DFT results

At the DFT-LDA level, a (100)-oriented surface of Zn2InAl2 (I4/mmm) (film thickness 9.9 Å) (remark: doubtful: it includes the strain energy of another functional's geometry) shows a specific surface energy of 1.04 J/m^2. At the DFT (PBEsol) level, the (100) surface of UOS (P4/nmm) (9.4 Å film) shows an average nearest-neighbor distance of 2.386 angstrom, a z_max − z_min of the slab's atomic positions of 8.795 angstrom and a minimum distance between any two atoms of 2.108 angstrom. At the PET-MAD-S 1.6+D3(BJ) (machine-learned potential) level, an antimony-on-magnesium substitution (SbMg) (site 1 of 3) in K2Mg3SiP4 (C2) (1/9 substitution) shows a substitutional energy of 3.15 eV. At the HSE06 hybrid DFT level, Pd substituting for Ni in Sc5Ni2Sn (Fmmm) (1 in 8) shows a substitutional energy of -1.23 eV.